Computed values

Zn(C2H5)2 adsorbed on Mo(110) precovered with 5.3 Br per nm², 1.12 nm² cell by rev-vdW-DF2 (remark: the layer rearranges into a higher form than its reference, and a lower one may exist) → minimum adsorbate–surface Zn–Mo distance 2.64 angstrom, r_max(Zn–C), adsorbate-internal bonds 2.03 angstrom, C-C bond length of the adsorbed species 1.53 angstrom